First-principles data

hydroxylated α-Al2O3(0001), with 15.3 bridging OH per nm², Cl atom (bonded to W; accepting 2 H bonds from O; one of 3 alike) of intact adsorbed WOCl4, coverage 0.73 per nm² by r²SCAN+rVV10 (remark: a bond of the surface opens) → bond length Cl-W 2.35 Å, shortest hydrogen-bond length from H to its acceptor (accepted from O) 2.16 Å, height above the adsorbate-free surface's top heavy atom 2.8 Å